{"compound": "baddeleyite-type hafnium oxide", "system": "(Ba_Hf–W_Hf) defect complex, charge -2, spin 1, about C1 symmetry, nucleus: Ba with 8 O at 2.35 to 3.34 Å, part of the defect, 3.38 Å from the atom with the most spin", "method": "r2SCAN on HSE06 geometries", "Ba-137 NQCC [MHz]": 122, "spin density integrated over the atom's Voronoi cell [electrons]": 0.001}